r2SCAN+U run on CaSc2MoO6 [P1] finished: gap slope with pressure = -4.8 meV/GPa, calculated gap slope with log volume = 0.79 eV, calculated least direct gap slope with log volume = 0.72 eV, log moment slope with log volume = 0.15, hydrostatic bulk modulus = 164 GPa
r2SCAN+U run on strontium calcium vanadium fluoride (SrCaVF6) [P-31c] finished: gap slope with pressure = 12.7 meV/GPa, calculated gap slope with log volume = -0.77 eV, calculated least direct gap slope with log volume = -0.82 eV, log moment slope with log volume = 0.01, hydrostatic bulk modulus = 60.7 GPa
r2SCAN+U run on Sr2FeMoO6 [P21/c] finished: gap slope with pressure = -12.9 meV/GPa, calculated gap slope with log volume = 2.18 eV, calculated least direct gap slope with log volume = 1.51 eV, log moment slope with log volume = 0.18, hydrostatic bulk modulus = 169 GPa
r2SCAN+U run on scandium tungsten oxide (ScWO4) [Cmmm] finished: gap slope with pressure = -0.4 meV/GPa, calculated gap slope with log volume = 0.09 eV, calculated least direct gap slope with log volume = -0.04 eV, log moment slope with log volume = 0.17, hydrostatic bulk modulus = 214 GPa